amorphous ternary oxide containing indium and gallium in a mole ratio of 3 to 1, O atom (bonded to 2 In and 2 Ga; 3.30 Å from the defect) at interstitial H (charge +1; as a hydroxyl; nearest metals Ga at 2.5 Å, In at 2.6 Å, In at 2.9 Å, In at 3.0 Å and In at 3.1 Å) | HSE06 on r2SCAN geometries (remark: such values missed their lab check; a learned potential made the glass) | quadrupole coupling C_Q of ¹⁷O -3.70 MHz
interstitial O near the SiO2/Si(001) interface under 1.5% biaxial tensile strain, 5.1 Å into the amorphous SiO2 from interface 2, bonded to 1 O + 1 Si at charge 0, bonded to 2 Si at charge -2, Fermi level at the VBM of Si, against O2 molecules | HSE06 hybrid DFT (remark: one site in one model; not checked against measurements) | formation energy (charge 0) 1.40 eV
Ni-site Co at the (011) twin boundary in NiSi (MnP structure type), most stable site, one solute atom per 0.66 nm² | r2SCAN meta-GGA | shortest Co-Si distance from the solute 2.22 Å | shortest Co-Ni distance from the solute 2.59 Å | Bader charge of the Co solute -0.70 e | Voronoi volume of the Co solute 11.0 Å³
LiNbO3-type LiTaO3, nickel on the lithium site, in the growth that favours it most, with chemical potentials relative to the elements of 0 eV for Ni and -2.57 eV for Li | r2SCAN with HSE06 band edges (remark: not checked against measurements) | formation energy with Fermi level at valence band top (charge +3) -6.61 eV | formation energy with Fermi level at valence band top (charge +2) -4.97 eV | formation energy with Fermi level at valence band top (charge +1) -3.31 eV | formation energy with Fermi level at valence band top (charge 0) 1.39 eV | formation energy with Fermi level at valence band top (charge -1) 6.07 eV | formation energy with Fermi level in mid gap -0.60 eV
transition state of the gas-phase abstraction Co(EtCp)2 + OH → Co(cyclo[C(CH2CH2)CHCHCHCH])(EtCp) + H2O, triplet path | ωB97X-D3(BJ) | C-H distance (breaking bond) 1.22 Å | C-H Mayer bond order (breaking bond) 0.69 | O-H distance (forming bond) 1.32 Å | O-H Mayer bond order (forming bond) 0.38
an N vacancy near the interface of Si3N4 on GaN(1-100), 5.2 Å into the amorphous Si3N4 from interface 2, at a site bonded to 3 Si, Fermi level at the VBM of GaN, against N2 molecules | HISS (remark: one site in one model; its rebonding leaves an atom further out short of a bond; not checked against measurements) | formation energy (charge +3) -6.61 eV | formation energy (charge +2) -3.41 eV
chlorine-covered α-cristobalite SiO2(101) at 4.9 Cl atoms/nm², etch step (*O)2SiCl2 + HCl(g) → (*O)SiCl3 + *OH (HCl breaking the Si-O back bond; once the site has reacted with 1 HCl), 1.63 nm² cell | r2SCAN+rVV10 | Si-Cl distance at the transition state (a bond that the reaction forms) 2.44 Å | O-H distance at the transition state (a bond that the reaction forms) 1.06 Å | Cl-H distance at the transition state (a bond that the reaction breaks) 1.72 Å | Si-O distance at the transition state (a bond that the reaction breaks) 1.80 Å
In-Ga-Zn oxide (amorphous, 1:1:4 metal atomic ratio), O atom (bonded to 1 In and 2 Ga; 2.96 Å from the defect) at an O vacancy holding one H (charge -1; as H on metal; the missing O was bonded to 1 Ga and 2 Zn; nearest metals Zn at 1.4 Å, Ga at 1.8 Å, Zn at 2.0 Å, Zn at 3.4 Å and In at 3.6 Å) | LAK on r2SCAN geometries (remark: such values missed their lab check; a learned potential made the glass; it may ionize in a larger cell; metals trap two of the electrons, and in HSE06 such forms are almost never as stable as charge +1) | quadrupole coupling C_Q of ¹⁷O 4.80 MHz
zincblende InP, hydrogen interstitial paired with nitrogen on the phosphorus site, charge 0, spin 1/2, about C3v symmetry, nucleus: P with 4 In at 2.55 Å, 2.55 Å from the atom with the most spin, mean of 3 alike | HSE06 hybrid DFT | net spin on the atom (in its Voronoi cell) 0.062 electrons | net s spin on the atom (in its PAW sphere) 0.006 electrons | net p spin on the atom (in its PAW sphere) 0.026 electrons | net d spin on the atom (in its PAW sphere) 0.002 electrons
substitutional Rh at a lattice site 4.0 Å below the stepped Mo(321) surface | rev-vdW-DF2 | height of Rh above the clean surface's top atoms -3.97 Å | displacement of Rh from the lattice site 0.05 Å | distance from Rh to the nearest Mo 2.71 Å | Bader charge of Rh -0.86 e | largest displacement of a host atom 0.07 Å
amorphous ternary oxide containing gallium and zinc in a mole ratio of 1 to 1, O atom (neighbours Ga at 1.81 Å (which has 4 O), Ga at 1.84 Å (4 O), Zn at 2.11 Å (4 O); 3.52 Å from the defect) at an O vacancy (charge +2; the missing O was bonded to 2 Ga and 1 Zn; nearest metals Zn at 2.5 Å, Ga at 2.9 Å, Ga at 2.9 Å, Zn at 2.9 Å and Ga at 3.1 Å) | HSE06 ΔSCF on r2SCAN geometries (remark: not checked against measurements; a learned potential made the glass; includes a lasting rearrangement of the glass; without the cell's charged background, about 0.2 eV higher per unit of positive charge) | core-level O 1s binding-energy shift (relative to its element's mean in the defect-free film) -0.43 eV
O vacancy in the interfacial region between an amorphous Al2O3 film and the SnO(001) substrate, 2.7 Å into the SnO from interface 1 | HISS (remark: one site in one model; shallow levels aren't counted; includes a wider rearrangement of the stack; a lower state of another sort isn't counted) | stable charge across the gap of SnO 2 e
a free-standing (-111) film of 6 cation layers cut from monoclinic (P21/c) ZrO2, bare, doped with 2 Dy for Zr and 1 O vacancy per 44 Å² cell, dopants in the second cation layer | r2SCAN on r2SCAN+rVV10 geometries (remark: the same calculation in r2SCAN+rVV10 missed its lab check; includes a move of the O vacancy to the surface) | segregation energy from the film's middle (negative if favorable) -0.504 eV per Dy
a-SiC:H (42 at.% H, Si40C44H60), reaction Si-C + HBr → Si-Br + H-C of one molecule with one Si-C bond, at one 1.9 Å bond picked for a low transition state, with the attacked Si bonded to 4 C, and the leaving C to 4 Si at angles of 84°, 104° and 136° to the bond | r2SCAN+rVV10 (remark: not checked against measurements; the glass is a bond-switching model; the molecule is no longer intact at the start) | energy of the molecule beside the bond before it reacts (relative to the free gas and the empty glass) -0.05 eV
reaction Al(iPr-amd)(C2H5)2* → Al(iPr-amd)(C2H5)* + C2H5* on Al-terminated NiAl(100), iPr-amd: N,N'-diisopropylacetamidinate | harmonic transition-state theory on RPBE//rev-vdW-DF2 (remark: a bond is so stretched that an adsorbate may be little more than its pieces; the reactant is unbound in this method, so this means little) | log10 of the forward rate constant in s⁻¹ (200 °C) 9.9 | log10 of the forward rate constant in s⁻¹ (300 °C) 10.3 | log10 of the forward rate constant in s⁻¹ (400 °C) 10.6
Ge-I, lattice vacancy paired with substitutional bismuth, at the measured lattice, charge 0, spin 1/2, about Cs symmetry, nucleus: Bi with 3 Ge at 2.76 to 2.77 Å, part of the defect, 3.28 Å from the atom with the most spin | r2SCAN on HSE06 geometries (remark: probably depends on the cell's size; sensitive to the k-mesh) | net spin on the atom (in its Voronoi cell) -0.005 electrons
reaction Hf(CH3O)(MeCp)2(NH3)* → Hf(CH3O)(MeCp)2(NH2)* + H* on Hf/N-terminated HfN(100) | optB88-vdW//rev-vdW-DF2 (remark: this method puts whole depositions too far uphill) | reaction energy (each species adsorbed separately) -1.83 eV
Al(CH3)2I adsorbed on Al/Cu-terminated η2-CuAl(001) (axes b < c < a) | detailed balance with unit sticking on RPBE//rev-vdW-DF2 (remark: the same calculation in rev-vdW-DF2 missed its lab check on binding energies) | log10 of the desorption rate constant in s⁻¹ (200 °C) 10.7 | log10 of the desorption rate constant in s⁻¹ (300 °C) 12.0 | log10 of the desorption rate constant in s⁻¹ (400 °C) 12.8
In-Ga-Zn oxide (amorphous, 1:2:1 metal atomic ratio), O atom (bonded to 3 Ga; 3.88 Å from the defect) at an O vacancy holding two H (charge +2; as one H on metal and a hydroxyl; the missing O was bonded to 2 In, 1 Ga and 1 Zn; nearest metals Zn at 2.0 Å, In at 2.2 Å, In at 2.3 Å, Ga at 2.5 Å and In at 3.4 Å) | r2SCAN meta-GGA (remark: such values missed their lab check; a learned potential made the glass) | quadrupole coupling C_Q of ¹⁷O 4.29 MHz | field-gradient asymmetry η 0.53
hexagonal Ru (P63/mmc), substitutional Ti-S pair (both on Ru sites), 96-site supercell, 3.26 Å apart, on lattice sites 3.79 Å apart, sharing 4 host neighbours | RPBE on rescaled r2SCAN geometries (remark: the same calculation in r2SCAN missed its lab check on indium's pairs in Cu and Ag; may not be converged with the k-mesh) | binding energy (positive if they attract) 0.027 eV
silicon vacancy near the interface of SiO2 with the (001) surface of relaxed Si0.25Ge0.75, 1.0 Å into the Si0.25Ge0.75 from interface 1, at a site bonded to 1 Ge + 1 O + 2 Si, Fermi level at the VBM of Si0.25Ge0.75, against Si | HSE06 hybrid DFT (remark: one site in one model; includes a wider rearrangement of the stack; not checked against measurements) | formation energy (charge +2) 3.65 eV | formation energy (charge -1) 2.77 eV
isolated Cu_ad on Rh(111) with a 1/4 ML O adlayer | RPBE (remark: not checked against measurements; the added element's arrangement is assumed) | hopping diffusion barrier in the easiest direction 0.414 eV
bilayer of GaSe-type GaInSe2 (Se-Ga-In-Se from the bottom) on SnSe2 in AbC BccB stacking, sites lettered from the bottom, anions in capitals, strained to a common lattice | optB86b-vdW (remark: not checked against measurements; sensitive to the choice of valence shells) | energy relative to AbC AbbA stacking 9.69 meV per unit cell | interlayer spacing between the facing atomic planes 3.095 Å
splitting of CCHCHCO* into co-products CHCHC* and CO* on the (100) face of iridium | harmonic transition-state theory on RPBE//rev-vdW-DF2 | log10 of the forward rate constant in s⁻¹ (200 °C) 5.5 | log10 of the forward rate constant in s⁻¹ (300 °C) 6.9 | log10 of the forward rate constant in s⁻¹ (400 °C) 7.9 | log10 of the backward rate constant in s⁻¹ (300 °C, per site at unit coverages) -1.4
In-Ga-Zn oxide (amorphous, 5:1:6 metal atomic ratio), Zn atom (bonded to 5 O; 3.81 Å from the defect) at an O vacancy holding one H (charge +1; as H on metal; the missing O was bonded to 3 In; nearest metals In at 2.1 Å, In at 2.3 Å, In at 2.5 Å, Zn at 3.4 Å and In at 3.5 Å) | r2SCAN meta-GGA (remark: such values missed their lab check; a learned potential made the glass) | quadrupole coupling C_Q of ⁶⁷Zn -24.1 MHz | field-gradient asymmetry η 0.82
monoclinic HfO2 (P21/c), niobium on the hafnium site paired with fluorine on the oxygen site, charge 0, spin 1, on the O site with 3 Hf at a mean 2.08 Å, about C1 symmetry, nucleus: Nb with 6 O at 2.09 to 2.27 Å and 1 F at 2.22 Å, part of the defect and with the most spin | HSE06 hybrid DFT (remark: transition-metal guests' couplings missed their lab check; much of the isotropic part may be the PAW potential's error; the PAW potential put a test molecule's isotropic part far off; the orbital term is left out, and may be large) | principal ⁹³Nb hyperfine value (smallest in size) -226 MHz | principal ⁹³Nb hyperfine value (middle in size) -278 MHz | principal ⁹³Nb hyperfine value (largest in size) -331 MHz | core-polarization part of the isotropic ⁹³Nb hyperfine coupling -44.8 MHz
the first intermediate in the aqueous cleavage of the Si-Si bond of SiF3-Si(GeH3)3 (a cluster model of SiGe) by water, 3 further explicit waters, in pure water, associative path; at this point: adduct | ωB97M-V/SMD//B3LYP-D4 | Si-Si Wiberg bond order (bond to the leaving group) 0.85 | intrinsic atomic orbital charge on the central Si 1.69 e | intrinsic atomic orbital charge on the leaving Si -0.14 e | Si-O Wiberg bond order (new bond) 0.66
lanthanum and yttrium co-doped monoclinic Hf0.5Zr0.5O2 (P21/c) on 6.25% and 6.25% of cation sites respectively, with 3.12% of O sites vacant for charge compensation, stress-free, one quasi-random Hf14Zr14La2Y2O62 cell | HSE06 hybrid DFT | mean static permittivity (at fixed strain) 19.2 | lowest principal static permittivity (at fixed strain) 16.8 | middle principal static permittivity (at fixed strain) 19.9 | highest principal static permittivity (at fixed strain) 21.0
amorphous In-Ga oxide (In:Ga = 1:5), O atom (bonded to 3 Ga; 2.74 Å from the defect) at an O vacancy holding one H (charge -1; as H on metal; the missing O was bonded to 1 In and 2 Ga; nearest metals Ga at 1.6 Å, Ga at 2.0 Å, In at 2.2 Å, Ga at 3.3 Å and Ga at 3.3 Å) | r2SCAN meta-GGA (remark: such values missed their lab check; a learned potential made the glass; metals trap two of the electrons, and in HSE06 such forms are almost never as stable as charge +1) | quadrupole coupling C_Q of ¹⁷O 4.53 MHz | field-gradient asymmetry η 0.25
5-atom niobium cluster on the (0001) surface of titanium, unreacted with the surface | DFT (PBEsol) (remark: the same calculation in r2SCAN+rVV10 missed its lab check; the program warned about an electronic state; the slab's magnetism may be an artefact) | energy of the heaped or upright form less the flat-lying form 0.80 eV
sandwich of non-crystalline Ta2O5 between TiN(001) slabs (oxygen content raised by 5.2 atoms per nm²), N atom (bonded to 4 Ti at 2.08 to 2.17 Å and 1 Al at 2.09 Å; bonded to the added Al; in the electrode's outer plane) at Al on Ti's site (0.3 Å outside the electrode's outer plane) in a stack | r2SCAN ΔSCF (remark: atoms' shifts narrowly missed their lab check; one small model of the interface) | core-level N 1s binding-energy shift (relative to the same atom without the defect) -0.17 eV
amorphous ternary oxide containing indium and zinc in a mole ratio of 2 to 1, O atom (bonded to 3 In and 1 Zn; 3.95 Å from the defect) at an O vacancy holding one H (charge +1; as H on metal; the missing O was bonded to 3 In and 1 Zn; nearest metals Zn at 2.0 Å, In at 2.1 Å, In at 2.2 Å, In at 2.8 Å and In at 3.5 Å) | LAK on r2SCAN geometries (remark: such values missed their lab check; a learned potential made the glass) | quadrupole coupling C_Q of ¹⁷O 2.91 MHz